Calculated properties

HISS run on interstitial H in amorphous In-Ga-Zn oxide (In:Ga:Zn = 1:3:2), mean over sites (remark: a learned potential made the glass; leaves out levels buried in the valence band, so may be too shallow) finished: filled Kohn-Sham level of H relative to the conduction band minimum (charge -1) = -3.09 eV
r2SCAN run on Ca atom dissolved interstitially in amorphous Si3N4, charge 0, mean over cells (remark: a learned potential made the glass; an electronic state is unsure) finished: Bader charge of Ca (at the transition state of migration) = 1.46 e, net spin moment (at the transition state of migration) = 0 μB, distance from Ca to its nearest atom (at the transition state of migration) = 2.15 Å, strain energy of the glass (at the transition state of migration) = 7.33 eV
transition-state theory on ωB97M-V//r2SCAN+rVV10 with a CCSD(T) cluster correction run on β-Si3N4(0001) surface with 6.0 NH2/nm² and 6.0 NH/nm², reaction N-H* + SiH(NMe2)3 → N-SiH(NMe2)2* + HNMe2 (first ligand exchange), 1.50 nm² cell (remark: r2SCAN+rVV10 missed its lab check on barriers) finished: log10 of the rate constant of crossing the barrier in s⁻¹ (from the adsorbed state, 100 °C) = -7.5, log10 of the rate constant of crossing the barrier in s⁻¹ (from the adsorbed state, 200 °C) = -3.3, log10 of the rate constant of crossing the barrier in s⁻¹ (from the adsorbed state, 300 °C) = -0.6, log10 of the rate constant of crossing the barrier in s⁻¹ (from the adsorbed state, 400 °C) = 1.4
r2SCAN+rVV10 run on single Cu adatom on a 1-ML pseudomorphic Pt overlayer on Ru(0001) (remark: the added element's arrangement is assumed) finished: distance to the nearest Pt atom (at the easiest hop's saddle) = 2.43 Å, height above the clean surface's outermost atom (at the easiest hop's saddle) = 1.96 Å, Bader charge (at the easiest hop's saddle) = 0.37 e, magnitude of its Hirshfeld spin moment (at the easiest hop's saddle) = 0.00 μB
DD-PBE0 + transition-state theory with r2SCAN prefactors run on O vacancy in amorphous In–Zn–O with a cation ratio In:Zn of 1:2, 156-atom sample no. 3 (remark: a learned potential made the glass; not checked against measurements) finished: log10 of the defect's diffusivity in cm²/s (charge +2, at 100 °C) = -19.7, log10 of the defect's diffusivity in cm²/s (charge +2, at 200 °C) = -15.9, log10 of the defect's diffusivity in cm²/s (charge +2, at 300 °C) = -13.4, log10 of the defect's diffusivity in cm²/s (charge +2, at 400 °C) = -11.7
LAK on r2SCAN geometries run on In-Ga-Zn oxide (amorphous, 10:1:1 metal atomic ratio), In atom (bonded to 5 O; 2.60 Å from the defect) at interstitial H (charge -1; as a hydroxyl; nearest metals Zn at 2.3 Å, Ga at 2.4 Å, In at 2.6 Å, In at 2.6 Å and In at 2.9 Å) (remark: such values missed their lab check, which had only other elements; a learned potential made the glass; it may ionize in a larger cell; metals trap two of the electrons, and in HSE06 such forms are almost never as stable as charge +1; includes a lasting rearrangement of the glass) finished: quadrupole coupling C_Q of ¹¹⁵In = -164 MHz
ωB97M-V//ωB97X-D3(BJ) run on dissociative electron attachment to gas-phase TaF4Cl yielding F⁻ and TaF3Cl (remark: not checked against measurements) finished: thermochemical threshold energy at 0 K = 2.51 eV
CCSD(T)//ωB97X-D3(BJ) run on gas-phase reaction of PtCl2(CO)2 with HN(CH3)2 to form Pt(N(CH3)2)Cl(CO)2 by proton transfer and HCl elimination (remark: the same calculation in ωB97M-V missed its lab check on transition metals' reaction enthalpies) finished: reaction enthalpy at 298 K = 71.3 kJ/mol
optB88-vdW//r2SCAN+rVV10 run on a-SiO2 slab with 4.1 surface OH per nm², reaction [C2H2N3]* + HfCl4 → Cl* + [C2H2N3]HfCl3 at a full inhibitor layer of 1,2,4-triazole (bound by triazole + OH* → C2H2N3* + H2O; 3.4 per nm²), 1.45 nm² cell (remark: not checked against measurements; an unconfirmed saddle; one patch of a glass that a learned potential made; the slab has a lower form) finished: transition-state energy (relative to the separated reactants) = 0.13 eV, activation barrier (from the adsorbed state) = 1.68 eV
r2SCAN+rVV10 run on ferroelectric Pca2_1 Hf0.5Zr0.5O2(111) film sandwiched between N-terminated WN(0001) electrodes under short-circuit conditions, 6 cation planes thick, ordered alloy, NiAs-type WN strained to fit the film, abrupt single-domain model, polarization counted from cubic fluorite (remark: not checked against measurements) finished: lower principal strain of the electrode to fit the film (positive if tensile) = -4.6 %, higher principal strain of the electrode to fit the film (positive if tensile) = -2.0 %
LAK on r2SCAN geometries run on amorphous GaZnO_x (Ga/Zn = 1/1), O atom (bonded to 2 Ga and 2 Zn; 3.24 Å from the defect) at an O vacancy holding one H (charge -1; as H on metal; the missing O was bonded to 2 Ga and 1 Zn; nearest metals Ga at 1.9 Å, Zn at 1.9 Å, Ga at 2.4 Å, Zn at 3.2 Å and Ga at 3.3 Å) (remark: such values missed their lab check; a learned potential made the glass; metals trap two of the electrons, and in HSE06 such forms are almost never as stable as charge +1) finished: quadrupole coupling C_Q of ¹⁷O = 2.25 MHz
r2SCAN run on P-substituted SiGe (F-43m, 3.12% P occupancy on the Ge site, 7.3×10²⁰ cm⁻³), ordered alloy, periodic array of neutral dopants, at the undoped r2SCAN lattice (remark: the same calculation in HSE06 missed its lab check) finished: change from spin-orbit coupling in the optical effective mass (undoped host with as many electrons in rigid bands) = 0.0 %